With HSE12s, we obtain for a Zn-on-vanadium substitution in A15 PdV3 (Pm-3n, #223) (1 of 24 replaced) a density of states N(E) averaged over approximately EF ± 0.4 eV of 0.740 states/eV per atom.
With TM, we obtain for Ta4W3 (R-3m, #166) a density of states N(E) averaged over approximately EF ± 0.4 eV of 0.817 states/eV per atom.
With rVV10, we obtain for NbMoSe4 (Pmma) a density of states N(E) averaged over approximately EF ± 0.4 eV of 0.611 states/eV per atom, a G_Hill of 24.40 GPa, a Hill Young's modulus EH of 62.48 GPa and a νH of 0.281.
Calculations on a Pb-on-Zr substitution (8-fold site) in Ge3OZr5 (P-31m, #162) (1 of 30 replaced) with HSE06 hybrid DFT yield a density of states N(E) averaged over approximately EF ± 0.4 eV of 0.378 states/eV per atom.